Simulation summary

formula  space group  case  functional  result
rhombohedral Y₂CrFe  #160  -  r2SCAN meta-GGA  average atomic basin volume of yttrium from Bader analysis 25.2 Å^3; average atomic basin volume of chromium from Bader analysis 22.1 Å^3; average atomic basin volume of iron from Bader analysis 24.7 Å^3
hexagonal Nb₄ZnC₂Sb  #187  -  r2SCAN meta-GGA  hyperbolic bandwidth 0.00 eV; mean imaginary part of the interband dielectric function from 800 to 2500 nm 42
monoclinic Mo₄Ru  #12  -  r2SCAN meta-GGA  bulk elastic modulus 276 GPa
Ca3SnI8  R-3m  119Sn Mössbauer spectrum  r2SCAN+rVV10  δ_IS (Sn, rel. to CaSnO₃ or SnO₂) 4.06 mm/s; ΔE_Q(Sn) -0.05 mm/s; tin electric field gradient (V_zz) 0.65 ×10²¹ V/m²; quadrupole asymmetry parameter for tin 0.00
cubic CaCo₄As₁₂  #204  -  r2SCAN meta-GGA  quadrupole asymmetry parameter for arsenic 0.47; size of the As NMR quadrupolar coupling C_Q 92.0 MHz; highest nuclear quadrupole resonance frequency of arsenic 47.7 MHz
tetragonal Mn₂CoGaC  #123  -  r2SCAN meta-GGA  carbon electric field gradient (V_zz) -0.34 ×10²¹ V/m²; quadrupole asymmetry parameter for carbon 0.00
trigonal Ba₂Sn₆Bi  #164  -  r2SCAN meta-GGA  ε″ (interband, 0.5 eV) 95; ε″ (interband, 0.75 eV) 63; ε″ (interband, 1 eV) 44; ε″ (interband, 1.25 eV) 35; ε″ (interband, 1.5 eV) 28; ε″ (interband, 2 eV) 20
Hf2Cu2Sn  Cmmm  -  r2SCAN meta-GGA  400–700 nm absorption cross section per volume of a sphere in water in the small-particle limit 14 μm²/μm³; 700–1350 nm absorption cross section per volume of a sphere in water in the small-particle limit 5.6 μm²/μm³